{"formula": "α-cristobalite SiO2(101) slab bearing 4.9 single silanols (≡Si-OH) per square nanometer of surface", "case": "loss peak (mostly the O-H stretch of weakly hydrogen-bonded OH bonded to Si; the lower in wavenumber of 2 such) in the infrared difference spectrum (after less before, reacting groups only, field normal to the surface, 20 cm-1 line width) of the step O-H* + RuCpEt(CO)2 → O-Ru(C5H5)(CO)2* + C2H6, cell covering 1.6 square nanometres", "xc": "r2SCAN+rVV10", "remark": "not checked against measurements; the product may have lower forms", "IR intensity loss per cell (equivalent single line of the same peak height) [km/mol]": 71}